First-principles data

silicon (100)-(2×1) with a single chlorine on each dimer atom, etch step (*Si)2GeCl2 + HCl(g) → (*Si)GeCl3 + *SiH (HCl breaking the Ge-Si back bond; once the site has reacted with 1 Cl2; Ge in place of the reacting Si atom), simulation cell with a 1.18 nm² cross-section parallel to the surface; rev-vdW-DF2//r²SCAN+rVV10 (remark: not checked against measurements; includes the strain of a crowded layer); binding energy of the reactant on the surface before reaction (negative if bound) -0.27 eV; energy of the product relative to the separated reactants -0.57 eV
a-SiO2, surface OH number density = 4.1 per nm², etch step (*O)2Si(OH)2 + HF(g) → (*O)2SiF(OH) + H2O(g) (HF replacing OH, with a neighbouring group of the surface as the proton's relay), initial first coordination shell of one Si: four O neighbors at 1.60, 1.63, 1.64, 1.64 Å, in-plane cell area 1.45 nm²; ωB97M-V//r²SCAN+rVV10 with a CCSD(T) cluster correction (remark: not checked against measurements; one patch of a glass that a learned potential made; one site of one small amorphous model; the surface is metastable, as it has a lower form); binding energy of the reactant on the surface before reaction (negative if bound) -0.69 eV; reaction energy ΔE = E(separated products) − E(separated reactants) -0.09 eV; reaction energy with products still adsorbed, relative to the separated reactants -0.33 eV